Relaxed structures from a DFT study of the gas-phase protolysis NbCp(CO)4 + HCOOH → Nb(HCOO)(CO)4 + CpH

They can include metastable forms and fragments. Learned potentials proposed many of the starting structures.

The products' complex (10 C, 7 H, 1 Nb and 6 O atoms, singlet), relaxed in ωB97X-D3(BJ):
24
pbc="F F F"
Nb 0.19 -0.353 -0.366
C -1.94 0.612 -0.436
H -2.383 0.841 -1.405
C -2.026 -0.662 0.22
H -2.641 -1.505 -0.088
C -1.307 -0.54 1.452
H -1.376 -1.309 2.223
C -1.114 0.932 1.79
H -1.933 1.338 2.421
C -1.141 1.456 0.361
H -0.901 2.487 0.095
C 1.921 -1.525 -1.256
O 2.683 -2.18 -1.77
C -0.673 -1.638 -1.737
O -1.148 -2.344 -2.512
C 0.511 1.111 -2.039
O 0.596 1.855 -2.887
C 0.749 -1.709 1.17
O 1.125 -2.384 2.011
O 1.724 0.814 0.789
C 2.76 1.102 0.105
H 3.543 1.679 0.645
O 2.942 0.789 -1.082
H -0.159 1.132 2.296
